First-principles data

Compound	Space group	Method	Remark	Result
Nb4SiCN2	Pmm2	DFT-PBEsol	-	calculated density 7.426 g/cc; nearest-neighbor distance averaged over all atoms 2.267 Å; lattice parameter a 2.960 Å; length of lattice vector b 6.118 Å; c lattice constant 5.430 Å; average distance from the Nb site to its 6 nearest neighbors 2.336 Å
VRhCo4	F-43m	DFT (r2SCAN)	doubtful	calculated density 9.015 g/cc; nearest-neighbor distance averaged over all atoms 2.462 Å; lattice parameter a 6.596 Å; average distance from the V site to its 16 nearest neighbors 2.765 Å
Sn5S3Se2	Immm	DFT-PBEsol	-	calculated density 5.690 g/cc; nearest-neighbor distance averaged over all atoms 2.882 Å; lattice parameter a 4.119 Å; length of lattice vector b 5.837 Å; c lattice constant 20.58 Å; average distance from the Sn site to its 6 nearest neighbors 2.914 Å
TiZrW2Si2	I4mm	DFT (r2SCAN)	-	calculated density 9.431 g/cc; nearest-neighbor distance averaged over all atoms 2.666 Å; lattice parameter a 3.761 Å; c lattice constant 14.01 Å; average distance from the W site to its 8 nearest neighbors 2.659 Å
Al4PSb3	Amm2	DFT (r2SCAN)	-	calculated density 3.872 g/cc; nearest-neighbor distance averaged over all atoms 2.533 Å; lattice parameter a 4.240 Å; length of lattice vector b 8.493 Å; c lattice constant 12.01 Å; average distance from the Al site to its 4 nearest neighbors 2.602 Å
CuSi2	P4/mmm	DFT (r2SCAN)	-	calculated density 4.756 g/cc; nearest-neighbor distance averaged over all atoms 2.550 Å; lattice parameter a 2.550 Å; c lattice constant 6.426 Å; average distance from the Cu site to its 8 nearest neighbors 2.592 Å
Cs2Rb2CdP2	R-3m	DFT (r2SCAN)	-	calculated density 3.348 g/cc; nearest-neighbor distance averaged over all atoms 3.079 Å; lattice parameter a 6.029 Å; c lattice constant 28.89 Å; average distance from the Rb site to its 9 nearest neighbors 3.823 Å
Ge4SSe2Te	Cmmm	DFT (r2SCAN)	-	calculated density 5.586 g/cc; nearest-neighbor distance averaged over all atoms 2.780 Å; lattice parameter a 7.987 Å; length of lattice vector b 11.30 Å; c lattice constant 4.004 Å; average distance from the Ge site to its 6 nearest neighbors 2.829 Å
BaY3Pd	Pm-3m	DFT (r2SCAN)	-	calculated density 4.786 g/cc; nearest-neighbor distance averaged over all atoms 3.040 Å; lattice parameter a 5.616 Å; average distance from the Y site to its 2 nearest neighbors 2.808 Å
Zn2SeTe	R-3m	DFT (r2SCAN)	-	calculated density 6.634 g/cc; nearest-neighbor distance averaged over all atoms 2.728 Å; lattice parameter a 3.879 Å; c lattice constant 19.44 Å; average distance from the Zn site to its 6 nearest neighbors 2.766 Å
AlSe	Immm	DFT (r2SCAN)	-	calculated density 4.369 g/cc; nearest-neighbor distance averaged over all atoms 2.719 Å; average distance from Se to its 6 nearest neighbors 2.721 Å
Zn2BiSbO6	R-3	hybrid DFT (HSE06)	-	calculated density 7.070 g/cc; nearest-neighbor distance averaged over all atoms 2.020 Å; lattice parameter a 5.320 Å; c lattice constant 16.03 Å; average distance from the Zn site to its 6 nearest neighbors 2.183 Å